First-principles data

Calculations on the (01-1) face of triclinic Ga7Ru(BF4)8 in P1, No. 1 with r²SCAN yield a surface energy of 0.10 J/m2.
Calculations on the (11-1) face of triclinic Mg8Hg3BeS12 in P1, No. 1 with r²SCAN yield a surface energy of 0.53 J/m2.
With r²SCAN, we obtain for the (001) face of B11 TiAg a surface energy of 0.96 J/m2.
Calculations on the (210) face of cubic Nb6InAl in Pm-3, No. 200 with r²SCAN yield a surface energy of 2.03 J/m2.
Calculations on the (331) surface of MgCu2-type SrAl2 in Fd-3m with r²SCAN yield a surface energy of 0.77 J/m2.
Calculations on the (100) face of tetragonal Zr3TiZn4 in P4/mmm, No. 123 with r²SCAN yield a surface energy of 2.05 J/m2.
Calculations on the (211) face of B2 YAl with r²SCAN (remark: perhaps lowered by a distortion) yield a surface energy of 1.15 J/m2.
With r²SCAN+rVV10, we obtain for the (100) face of tetragonal Zn5TeSe4 in I-4m2, No. 119 a surface energy of 0.51 J/m2.
Calculations on the (0001) surface of Bi3OTe3 in P63/m with r²SCAN+rVV10 yield a surface energy of 0.32 J/m2.
With r²SCAN, we obtain for the (170) face of orthorhombic YNiGa2 in Cmcm, No. 63 (NM calculation) a surface energy of 1.42 J/m2.
Calculations on the (211) face of cubic V6IrAl in Pm-3, No. 200 with r²SCAN yield a surface energy of 2.97 J/m2.
Calculations on the (100) surface of Hg2I3Br in Cm with r²SCAN+rVV10 yield a surface energy of 0.24 J/m2.
Calculations on the (103) surface of ZrTa2Al4 in I4/mmm with r²SCAN yield a surface energy of 2.34 J/m2.
With r²SCAN, we obtain for the (211) surface of TiMoIr6 in Fm-3m a surface energy of 3.25 J/m2.
Calculations on the (210) face of pyrite-type zinc diselenide with r²SCAN yield a surface energy of 0.26 J/m2.
Calculations on the (213) face of tetragonal Cu2MgSnTe4 in I-4, No. 82 with r²SCAN (remark: may be polar) yield a surface energy of 0.41 J/m2.
With r²SCAN+rVV10, we obtain for the (112) face of monoclinic BaSrGdNbO6 in P2_1, No. 4 a surface energy of 1.31 J/m2.
Calculations on the (20-21) surface of V2IrC in P63/mmc with r²SCAN yield a surface energy of 2.68 J/m2.
With r²SCAN, we obtain for the (130) face of orthorhombic TmAlSi in Cmcm, No. 63 a surface energy of 1.14 J/m2.
With r²SCAN, we obtain for the (112) face of tetragonal Nb3Tc in P4/mmm, No. 123 a surface energy of 2.86 J/m2.
With r²SCAN, we obtain for the (116) face of tetragonal ScNi2Ge3 in I4/mmm, No. 139 (NM calculation) a surface energy of 1.33 J/m2.
Calculations on the (110) face of tetragonal In4BiTe2 in I4_1/amd, No. 141 with r²SCAN+rVV10 yield a surface energy of 0.36 J/m2.
Calculations on the (10-12) surface of K2TeS3 in P-3 with r²SCAN+rVV10 (remark: perhaps lowered by a distortion) yield a surface energy of 0.26 J/m2.
With r²SCAN, we obtain for the (110) face of tetragonal In2AsSe in P4/mmm, No. 123 a surface energy of 0.34 J/m2.